According to DFT (PBEsol), rhombohedral Ga13N2 [#166] has a second-order elastic constant C33 of 145.1 GPa, a second-order elastic constant C44 of 25.84 GPa, a highest zone-center phonon frequency of the computed cell of 548.6 cm⁻¹, a ν (Hill average) of 0.309, a longitudinal wave speed cL in a polycrystal of 4.569 km/s and a S-wave velocity of the polycrystalline material of 2.404 km/s.